DFT results

* tetragonal ScRuSn2 (I4/mmm, tetragonal), 99Ru Mössbauer spectrum: DFT (r2SCAN) Ru Mössbauer shift δ (w.r.t. Ru metal) -0.50 mm/s, eQV_zz(Ru) 0.03 mm/s, EFG Vzz (Ru) 0.42 ×10²¹ V/m², electric field gradient asymmetry η at the ruthenium nucleus 0.00
* YRu2GeP (I4mm), 99Ru Mössbauer spectrum: DFT (r2SCAN) Ru Mössbauer shift δ (w.r.t. Ru metal) -0.44 mm/s, eQV_zz(Ru) 0.18 mm/s, EFG Vzz (Ru) 2.28 ×10²¹ V/m², electric field gradient asymmetry η at the ruthenium nucleus 0.46
* trigonal AcPdRuO6 (P-31c, trigonal), 99Ru Mössbauer spectrum: DFT (r2SCAN) Ru Mössbauer shift δ (w.r.t. Ru metal) 0.07 mm/s, eQV_zz(Ru) 0.28 mm/s, EFG Vzz (Ru) 3.57 ×10²¹ V/m², electric field gradient asymmetry η at the ruthenium nucleus 0.00
* Y2RuSnC (P4/mmm), 99Ru Mössbauer spectrum: DFT (r2SCAN) Ru Mössbauer shift δ (w.r.t. Ru metal) -0.25 mm/s, eQV_zz(Ru) -1.52 mm/s, EFG Vzz (Ru) -19.6 ×10²¹ V/m², electric field gradient asymmetry η at the ruthenium nucleus 0.00
* cubic HfZrRuIr (F-43m, cubic), 99Ru Mössbauer spectrum: DFT (r2SCAN) Ru Mössbauer shift δ (w.r.t. Ru metal) -0.14 mm/s, eQV_zz(Ru) 0.00 mm/s
* monoclinic SrRuF6 (C2, monoclinic), 99Ru Mössbauer spectrum: DFT (r2SCAN) Ru Mössbauer shift δ (w.r.t. Ru metal) -0.33 mm/s, eQV_zz(Ru) 1.66 mm/s, EFG Vzz (Ru) 21.4 ×10²¹ V/m², electric field gradient asymmetry η at the ruthenium nucleus 0.39
* tetragonal NiRu2Pt2 (I4/mmm, tetragonal), 99Ru Mössbauer spectrum: DFT (r2SCAN) Ru Mössbauer shift δ (w.r.t. Ru metal) -0.06 mm/s, eQV_zz(Ru) -0.02 mm/s, EFG Vzz (Ru) -0.20 ×10²¹ V/m², electric field gradient asymmetry η at the ruthenium nucleus 0.00
* tetragonal BaMgRu2Ge2 (P4mm, tetragonal), 99Ru Mössbauer spectrum: DFT (r2SCAN) Ru Mössbauer shift δ (w.r.t. Ru metal) -0.52 mm/s, eQV_zz(Ru) 0.42 mm/s, EFG Vzz (Ru) 5.36 ×10²¹ V/m², electric field gradient asymmetry η at the ruthenium nucleus 0.12